First-principles data

amorphous In-Zn-O with In:Zn = 1:2, In atom (bonded to 6 O at 2.06 to 2.36 Å), no defects, quench #5
functional: LAK on r²SCAN geometries
remark: such values missed their lab check, which had only other elements; a learned potential made the glass; the sign means little, as η is near 1
¹¹⁵In C_Q: 163 MHz

single rhodium atom in place of Si in the top plane of the Mo/Si-terminated tetragonal MoSi2 (110) surface
functional: r²SCAN+rVV10 on rescaled rev-vdW-DF2 geometries
remark: the same calculation in rev-vdW-DF2 missed its lab check on pure metals
formation energy of substitutional Rh on the Si site (referenced to the elemental solids): -0.29 eV
E_segr from a like site at 4.5 Å depth to this site (negative if exothermic): -3.07 eV

PH adsorbed on the Al/Ru termination of RuAl(110)
functional: RPBE//rev-vdW-DF2
remark: the same calculation in rev-vdW-DF2 missed its lab check
E_f (vs. PH3(g), H2(g)): -1.30 eV

aqueous-phase [Zr(C2H4NO2)(OH)2(H2O)3]+, pentagonal bipyramidal, singlet, ligand bound by 1 amine N and 1 carboxyl O; ligand, in any protonation state: glycinate
functional: B3LYP-D4/C-PCM with no outer waters
highest normal-mode frequency (harmonic): 3851 cm^-1

A-lanthanum(III) oxide, F_O–Zr_La, charge +1, spin 1/2, on the O site with 6 La at a mean 2.73 Å, about C1 symmetry, nucleus: La with 7 O at 2.34 to 2.78 Å, 6.39 Å from the atom with the most spin
functional: r²SCAN on HSE06 geometries
N↑ − N↓ in the atom's Voronoi cell: 0.004 electrons

amorphous In-Zn-O with In:Zn = 1:3, Zn atom (bonded to 4 O; 3.77 Å from the defect) at an O vacancy with one H 3.0 Å away (charge -1; as H on metal; the missing O was bonded to 1 In and 3 Zn; the metals nearest to the vacant site are Zn at 1.4 Å, Zn at 1.5 Å, In at 2.1 Å, Zn at 2.5 Å and Zn at 3.2 Å)
functional: DFT-r2SCAN
remark: such values missed their lab check; a learned potential made the glass; it may ionize in a larger cell; metals trap two of the electrons, and in HSE06 such forms are almost never as stable as charge +1
C_Q(⁶⁷Zn): 18.3 MHz
EFG tensor asymmetry: 0.87

monoclinic zirconium oxide, Si_Zr–Y_Zr, charge -1, C1 symmetry, local vibrational mode: the 2nd highest of 3
functional: PBEsol at r²SCAN's lattice
remark: its lab check passed, but had no case like this
wave number within the harmonic approximation: 875 cm^-1

ruthenium-doped 2H-WS2 (P63/mmc) at a doping level of 7.7×10²⁰ atoms/cm³ (4.17% W-site substitution), no SOC, bulk layered, periodic neutral dopants at the undoped r2SCAN+rVV10 lattice constants, mm2 site
functional: LAK on r²SCAN+rVV10 geometries
remark: not checked against measurements; another form is close in energy, and other methods may prefer it
K→H conduction valley energy at fraction 0.25 relative to the conduction band edge (undoped host): 0.164 eV
Δ energy of the conduction valley 0.25 of the way from K to H above the CBM, doped vs. undoped: -0.048 eV

the gas-phase abstraction SiH2I2 + CF3 → SiHI2 + CHF3
functional: r²SCAN-D4//ωB97X-D3(BJ)
heat of reaction ΔH at 298 K: -76.0 kJ mol⁻¹

nickel monosilicide (#62), P on Si's site near Si on Ni's site
functional: DFT-r2SCAN
Δr(P, nearest ideal Si site): 0.16 Å

wurtzite zinc(II) oxide (#186), S_O–V_Zn, charge -1, spin 1/2, about Cs symmetry, nucleus: Zn with 3 O at 1.95 to 1.96 Å and 1 S at 2.30 Å, 2.3 Å from the atom with the most spin, mean of 2 alike
functional: r²SCAN on HSE06 geometries
remark: this charge is never the stable one
C_Q(⁶⁷Zn): 11.5 MHz
N↑ − N↓ in the atom's Voronoi cell: 0.021 electrons

TiN(111), with a full layer of NH in the places of the next N, reaction N-H* + GaMe3 → N-GaMe2* + CH4 (first ligand exchange), 0.93 nm² slab cell
functional: rev-vdW-DF2//r²SCAN+rVV10
remark: r2SCAN+rVV10 missed its lab check on barriers
surface reaction barrier from the adsorbed reactant, E_act: 1.00 eV
transition-state energy relative to the separated reactants: 0.51 eV
barrier for the back reaction of the adsorbed products: 1.69 eV
ΔE‡_overall, largest rise from any state to a subsequent one, desorption step included: 1.00 eV

unmodified nickel (111), ordered monolayer of the thiol C11H24OS (R-SH → RS* + ½ H2, R = 11-hydroxyundecyl), 5.5 molecules/nm², 2 per cell
functional: optB88-vdW on rev-vdW-DF2 geometries
remark: this kind of calculation missed its lab check; such changes were mostly too negative; noisy by about 0.05 eV
work function change upon coating: -1.96 eV

amorphous In-Ga-Zn-O (In:Ga:Zn = 10:1:1), O atom (bonded to 3 In and 1 Zn; 3.31 Å from the defect) at an O vacancy holding one H (charge +1; as H on metal; the missing O was bonded to 2 Ga and 1 Zn; nearest metals Ga at 1.8 Å, Zn at 1.9 Å, Ga at 2.8 Å, Ga at 3.2 Å and In at 3.5 Å)
functional: LAK on r²SCAN geometries
remark: such values missed their lab check; a learned potential made the glass
¹⁷O quadrupolar coupling constant C_Q: 1.49 MHz

amorphous Ga-Zn-O with Ga:Zn = 1:5, Zn atom (bonded to 4 O; 2.62 Å from the defect) at an O vacancy holding one H (charge +1; as H on metal; the missing O was bonded to 1 Ga and 3 Zn; nearest metals Ga at 1.8 Å, Zn at 2.1 Å, Zn at 2.6 Å, Zn at 2.8 Å and Ga at 3.2 Å)
functional: HSE06 on r²SCAN geometries
remark: such values missed their lab check; a learned potential made the glass
C_Q(⁶⁷Zn): 33.9 MHz

tetragonal polymorph of ZrO2 (P42/nmc) with 6.25% of its cation sites taken by Ba and 12.5% by Nb, fully relaxed, single Zr26Nb4Ba2O64 SQS
functional: r²SCAN+rVV10
remark: the tetragonal cell is distorted, and is tetragonal only on average
effective CN of Nb: 5.2
mean bond distance of Nb to its bonded neighbours: 1.963 Å
effective CN of Zr: 6.3
mean bond distance of Zr to its bonded neighbours: 2.141 Å
effective CN of Ba: 7.8
mean bond distance of Ba to its bonded neighbours: 2.554 Å

As in place of one Si atom in the top plane of the Si-terminated ZrSi2(021) surface, axes c < a < b
functional: r²SCAN+rVV10 on rescaled rev-vdW-DF2 geometries
remark: the same calculation in rev-vdW-DF2 missed its lab check on pure metals
ΔE for host + AsH3(g) → host with As in place of one Si + 3/2 H2(g) + Si(s): -1.91 eV
E_segr from a like site at 5.6 Å depth to this site (negative if exothermic): -1.29 eV

Mo(110) (clean), band of the C-H stretch of CH bonded to two C and two Mo (4 modes per cell) at the reacting site before the step C5H5* → C5H4* + H* (earlier: Cp is adsorbed alone), lateral cell size 1.1 nm²
functional: rev-vdW-DF2
mean internuclear distance r of the bonds taking part in the stretch: 1.096 Å

clean cubic TaN(100) in a distorted geometry, intact adsorbed AlMe2(OiPr), coverage 0.65 × 10¹⁴ cm⁻²
functional: r²SCAN on r²SCAN+rVV10 geometries
remark: the thin slab distorts; the surface is metastable, as it has a lower form
work function (WF) of the surface with the adsorbed species: 3.04 eV

reaction Ir(cod)(Cp)* → Ir(cyclo[CCHCHCHCH])(cod)* + H* on Ir(211) precovered with 1.6 (Cp) per nm², 1.82 nm² cell, cod: 1,5-cyclooctadiene
functional: rev-vdW-DF2
remark: this method missed its lab check on clean surfaces' barriers; an adsorbate's ring lies on the surface, and has nearly left its metal; the barrier may be far too high, as the path may not begin at the reactant's lowest pose
activation energy (E_a) relative to the adsorbed reactant state: 0.77 eV

the reaction Sc(N(CH3)2)3* → Sc(CH3NCH2)(N(CH3)2)2* + H* on Al/Sc-terminated Al3Sc(111) precovered with 5.4 C2H5 per nm², 2.03 nm² cell
functional: r²SCAN+rVV10//rev-vdW-DF2
remark: the same calculation in rev-vdW-DF2 missed its lab check on clean surfaces' barriers; the barrier may be too high, as the path starts above the reactants' lowest state; it binds differently on the clean surface
change in apparent activation energy relative to the clean surface, both measured from the gas phase: 2.40 eV

monoclinic gallia, Cl_O–Zn_Ga, charge +1, spin 1/2, on the Ga site with 4 O at a mean 1.84 Å and the O site with 3 Ga at a mean 1.91 Å, about C1 symmetry, nucleus: Ga with 4 O at 1.82 to 1.90 Å, 1.9 Å from the atom with the most spin
functional: PBEsol on HSE06 geometries
remark: the isotropic part lacks core polarization
isotropic hyperfine parameter a(⁶⁹Ga): -45.8 MHz
b(⁶⁹Ga) (axial hf term, A∥ = a + 2b): -1.19 MHz

unmodified copper (100), ordered monolayer of the sulfonic acid C4H10O3S (R-SO3H → RSO3* + ½ H2, R = butyl), 4.51 molecules/nm², 2 per cell
functional: rev-vdW-DF2
remark: not checked against measurements
reaction energy per molecule relative to the uncoated surface and gas-phase molecules (negative = favorable): -1.61 eV
monolayer formation energy per unit area from the uncoated surface and the gas (negative if favourable): -7.2 eV/nm²
work function of the surface without the monolayer: 4.81 eV

GaN in the flat-layer P6_3/mmc-type hexagonal structure (planarity imposed), 16.7% of cation sites occupied by In, in-plane lattice fixed to that of wurtzite (0001) at +2% biaxial strain, one Ga40In8N48 special quasirandom structure
functional: DFT-r2SCAN
remark: the same calculation in HSE06 missed its lab check
computed bandgap (counting any defect levels): 1.65 eV

gaseous W(CO)5(PMe3), name: pentacarbonyl(trimethylphosphine)tungsten
functional: ωB97M-V//ωB97X-D3(BJ)
energy of the relaxed cation relative to the cation at the neutral geometry: -0.26 eV

monoclinic HfO2 (P21/c), interstitial Ir, charge +2, spin 1/2, about Ci symmetry, nucleus: Hf with 7 O at 2.04 to 2.25 Å and 1 Ir at 2.58 Å, 2.58 Å from the atom with the most spin, mean of 2 alike
functional: DD-PBE0 on HSE06 geometries
N↑ − N↓ in the atom's Voronoi cell: -0.004 electrons

2H-aluminium nitride, Be_Al–Ti_Al, charge +1, spin 1/2, about Cs symmetry, nucleus: Al with 4 N at 1.87 to 1.90 Å, 1.89 Å from the atom with the most spin, mean of 2 alike
functional: PBEsol on HSE06 geometries
remark: the isotropic part lacks core polarization
isotropic hyperfine parameter a for ²⁷Al: -21.6 MHz
axial part b of the aluminum-27 hyperfine interaction (A∥ = A_iso + 2b): 0.78 MHz

gas-phase abstraction Rh(EtCp)(chd) + F → Rh(cyclo[C(CHCH3)CHCHCHCH])(chd) + HF, chd: 1,3-cyclohexadiene
functional: r²SCAN-D4//ωB97X-D3(BJ)
remark: the same calculation in ωB97M-V missed its lab check on activation energies
enthalpy barrier at 298 K with respect to the free reactants on the doublet potential energy surface: -195.3 kJ mol⁻¹

InGaZnO4 in the R3m structure with 25% Pb occupancy of the In positions (dopant density 3.1×10²¹ cm⁻³), Ga and Zn on separate crystal planes, periodically arranged neutral dopants, cell fixed to the undoped r2SCAN one, spin-orbit interaction omitted
functional: TASK on r²SCAN geometries
remark: not checked against measurements; its carriers are neither clearly free nor bound
computed average position of the spin-majority impurity-derived gap band with respect to the valence band top: 1.78 eV
computed lowest energy of the dopant-induced majority-spin band in the gap, referenced to the top of the valence band: 1.04 eV
computed energy above E_v of the top of the majority-spin impurity band in the band gap: 2.03 eV
proportion of majority-spin in-gap impurity band states occupied by electrons: 81 %
Pb character of the majority-spin in-gap impurity band: 37 %
contribution of the atoms neighboring Pb to the majority-spin in-gap impurity band: 54 %

Ti–N bond cleavage in TiF3-NHTi(OH)3 (a cluster model of an oxidized titanium nitride surface) by H3PO4 in aqueous solution, 3 extra explicit H2O, [etchant] = 1 M, incoming ligand coordinates to the metal first
functional: ωB97M-V/C-PCM//B3LYP-D4
remark: this method missed its lab check; includes the metal's uptake of water; the metal may hold too few waters; forms with a further bridge, which can be much lower, were left out
relative Gibbs energy of the pre-reactive complex (25 °C, separated reactants as zero): -68.2 kJ mol⁻¹
Gibbs free energy of the first transition state (Ti-O bond formation) relative to the separated reactants at 25 °C: -64.2 kJ mol⁻¹
G_rel of the intermediate after coordination of a new non-water ligand to the metal and before bond cleavage (25 °C, reference: separated reactants): -117.5 kJ mol⁻¹
ΔG of the product complex vs. separated reactants (25 °C): -167.1 kJ mol⁻¹

diamond (carbon), point defect Mg_C, charge state 0, 2 unpaired spins, defect concentration 1e20 cm⁻³
functional: r²SCAN + T-matrix and Boltzmann transport
remark: this method missed its lab check; leaves out scattering by the defect's spin or reorientation; rough, as its spin state depends on the k-points; rough, as a distortion around the defect is nearly unstable; sensitive to a small gap between the defect's levels
mean rate of pure mass-difference scattering of phonons by defects at 4 THz: 0.047 ns⁻¹
mean rate of pure mass-difference scattering of phonons by defects at 6 THz: 0.27 ns⁻¹
mean rate of pure mass-difference scattering of phonons by defects at 8 THz: 1.0 ns⁻¹
mean rate of pure mass-difference scattering of phonons by defects at 12 THz: 10 ns⁻¹
mean rate of pure mass-difference scattering of phonons by defects at 16 THz: 64 ns⁻¹
mean rate of pure mass-difference scattering of phonons by defects at 24 THz: 49 ns⁻¹

HfO2/Si(001) stack, O atom (bonded to 2 Si at 1.66 to 1.67 Å with an angle of 142°; 1.7 Å from the defect's centre; 0.1 Å into the amorphous HfO2 from the interface) at a Si dangling bond (backed by two Si and one O) (charge 0; spin moment 1 μB; 0.5 Å into the Si from the interface) in a stack
functional: PBEsol ΔSCF on HSE06 geometries
remark: atoms' shifts narrowly missed their lab check; one small model of the interface; the mean of any spin-split line
core-level shift (CLS) of O 1s from its mean binding energy inside the pristine (defect-free) amorphous HfO2: 0.80 eV